Simulation summary

We ran PBE on KNaGa2O4 (space group P1) (remark: doubtful: it includes the strain energy of another functional's geometry) and found that its ΔE relative to the C2/m configuration is 1.104 meV atom⁻¹.